Simulation summary

[r2SCAN] amorphous Ga-Zn oxide (Ga:Zn = 5:1), O atom (bonded to 3 Ga; 2.83 Å from the defect) at interstitial H (charge -1; as a hydroxyl; nearest metals Zn at 2.4 Å, Ga at 2.4 Å, Ga at 2.9 Å, Ga at 3.1 Å and Ga at 3.6 Å) (remark: such values missed their lab check; a learned potential made the glass; metals trap two of the electrons, and in HSE06 such forms are almost never as stable as charge +1; includes a lasting rearrangement of the glass): quadrupole coupling C_Q of ¹⁷O = 5.84 MHz, field-gradient asymmetry η = 0.22